Simulation summary

scission of surface-bound Ru(CO)4 into surface-bound Ru(CO)3 and CO on Ru(0001) was studied in harmonic transition-state theory on r2SCAN+rVV10//rev-vdW-DF2 (remark: the same calculation in rev-vdW-DF2 missed its lab check on barriers; a ligand is bound by another atom than usual; it probably has a faster way to split; an earlier saddle may be higher), where its log10 of the rate constant of the forward reaction in s⁻¹ at 200 °C equals 9.8, its log10 of the rate constant of the forward reaction in s⁻¹ at 300 °C equals 10.5, its log10 of the rate constant of the forward reaction in s⁻¹ at 400 °C equals 11.0 and its log10 k_b (s⁻¹ per site, unit coverages) at 300 °C equals 5.8. the surface reaction CHCC(O)CHCHCC_ads → CHCCCHCHCC_ads + O_ads on single-crystal Rh(100) was studied in harmonic transition-state theory on rev-vdW-DF2 (remark: this method missed its lab check on barriers), where its log10 of the rate constant of the forward reaction in s⁻¹ at 200 °C equals 0.7, its log10 of the rate constant of the forward reaction in s⁻¹ at 300 °C equals 2.9, its log10 of the rate constant of the forward reaction in s⁻¹ at 400 °C equals 4.4 and its log10 k_b (s⁻¹ per site, unit coverages) at 300 °C equals 0.5. Within harmonic transition-state theory on rev-vdW-DF2, Ir(CH2CHCH2)3* + O* → Ir(CH2CHCH2)2* + CH2CH(CH2)O* over Ir(211) at an O precoverage of 7.7 per nm² (1.82 nm² cell) (remark: this method missed its lab check on clean surfaces' barriers; the barrier may be too low, as DFT didn't follow the whole path; DFT didn't follow the whole path; may be too fast, as any rise to the separated fragments isn't counted) is found to have a log10 of the forward rate constant in s⁻¹ at 200 °C, per site at unit coverages of -15.8, a log10 of the forward rate constant in s⁻¹ at 300 °C, per site at unit coverages of -10.7 and a log10 of the forward rate constant in s⁻¹ at 400 °C, per site at unit coverages of -7.1.